With DFT (r2SCAN), we obtain for rhombohedral BiAlO3 (space group R3c) a formation energy of -2.26 eV per atom.
With DFT (r2SCAN), we obtain for TlScSiS4 (space group P21) a bulk modulus B of 31 GPa.
Calculations on the (0001) surface of Zr3Tl2B4 (space group R-3m) with DFT (r2SCAN) (remark: perhaps lowered by a distortion) yield a surface energy of 0.70 J m⁻².
Calculations on Sr3Po2Br2 (space group R-3m) with r²SCAN+rVV10 yield a bulk modulus B of 31 GPa.
With hybrid DFT (HSE06), we obtain for K2Pb2(SO4)3 (space group I213) a calculated minimum direct band gap of 5.95 eV.
Calculations on ZrRuPo (space group F-43m) with DFT (r2SCAN) yield a formation energy of -0.52 eV per atom.
With DFT (r2SCAN), we obtain for Nb2AuC (space group P63/mmc) a shear modulus of elasticity of 79 GPa and a Young's modulus (Y) of 210 GPa.
With hybrid DFT (HSE06), we obtain for HgAl2TeSe3 (space group P1) a calculated Eg of 2.18 eV.
With r²SCAN+U, we obtain for Mg3NiO4 (space group P4/m) a shear modulus of elasticity of 30 GPa and a Young's modulus (Y) of 81 GPa.
With HSEsol, we obtain for SrMg5Zn12N12 (space group P-31m) a crystal density of 5.79 g/cm3 and a signed distance to the hull of all other phases (positive above) of 61 meV per atom.
With DFT (r2SCAN), we obtain for tungsten monoboride (space group Pnma) a crystal density of 15.58 g/cm3, a signed distance to the hull of all other phases (positive above) of 33 meV per atom, an atomization energy per atom of 7.42 eV per atom and a total DOS at the Fermi energy of 0.41 per eV per atom. Experimentally, WB (tetragonal, I41/amd) has a density of 15730 kg/m³ and a cohesive energy of 7.73 eV per atom (atomization energy from thermochemical data at 298 K).
With r²SCAN+rVV10, we obtain for the (110) surface of KB5C (space group P4mm) (remark: a learned potential puts a cut that couldn't be used 0.43 J/m² lower) an ionization energy (IE) calculated with a semilocal XC functional of 3.61 eV and a semi-local DFT electron affinity (EA) of 2.55 eV.
Calculations on Sr2AlCrO5 (space group Ima2) (ion: Cu, by: interstitial, directions: 1) with r²SCAN (on a learned potential's structures, which DFT didn't relax again where its forces were small, with any size correction from that potential's own relaxations) yield an Em (Cu_i, lowest-barrier path) of 0.96 eV.
Calculations on Mg63Zn8GeN48 (space group P3) with DFT (r2SCAN) yield a net magnetic moment μ of 0.00 μB/atom.
With DFT (r2SCAN), we obtain for Th4Mg3Si2 (space group Amm2) a volume of 26.5 A^3/atom.
With DFT (r2SCAN), we obtain for the (101) surface of ScNi2Pt9CuZn3 (space group Pmmm) a surface energy of 1.65 J m⁻².